Calculations on a Hf atom (bonded to 4 Cl, and to O of the surface) of intact adsorbed HfCl4 on p(2×2)-O/Ir(111) (0.25 ML, fcc hollow) (coverage 0.98 per nm²) with r2SCAN ΔSCF on r2SCAN+rVV10 geometries (remark: its lab check passed, but had no case like this; its calibration, in a metal, may not carry over; less sure for a transition metal in a compound) yield a core-level Hf 4f7/2 binding energy (from the Fermi level, calibrated to one measured line) of 16.19 eV.
With PBEsol ΔSCF on r2SCAN+rVV10 geometries, we obtain for a surface Hf atom (bonded to 6 O, and to 2 C of the adsorbate; 1.1 Å below the adsorbate-free surface's top heavy atom) beside intact adsorbed C2H4 on bare (-111) surface of monoclinic HfO2 (coverage 0.76 per nm²) (remark: its lab check passed, but had no case like this; its calibration, in a metal, may not carry over; less sure for a transition metal in a compound) a core-level Hf 4f7/2 binding energy (from the vacuum level of the adsorbate-free surface, calibrated to one measured line) of 21.54 eV.
Calculations on a Hf atom (in C6H16HfN2; bonded to 2 N, and to 3 O of the surface) of reacted Hf(NEtMe)4 (split into C6H16HfN2 (on O and Si) and 2 × C3H8N (on Si)) on dehydrated a-SiO2 (strained, exposed Si sites, 1.4 free OH nm⁻²) (coverage 0.69 per nm²) with r2SCAN ΔSCF on r2SCAN+rVV10 geometries (remark: its lab check passed, but had no case like this; one small patch, and a learned potential made the glass; the surface is metastable, as it has a lower form; its calibration, in a metal, may not carry over; other products may be lower; less sure for a transition metal in a compound) yield a core-level Hf 4f7/2 binding energy (from the vacuum level of the adsorbate-free surface, calibrated to one measured line) of 21.35 eV.
Calculations on a Hf atom (bonded to 4 O, and to 3 O of the surface) of intact adsorbed Hf(OMe)4 on (0001)-oriented 4H-SiC with a single OH attached to every outermost silicon atom (coverage 1.02 per nm²) with HSE06 ΔSCF on r2SCAN+rVV10 geometries (remark: its lab check passed, but had no case like this; an idealized termination; its calibration, in a metal, may not carry over; less sure for a transition metal in a compound) yield a core-level Hf 4f7/2 binding energy (from the vacuum level of the adsorbate-free surface, calibrated to one measured line) of 20.99 eV.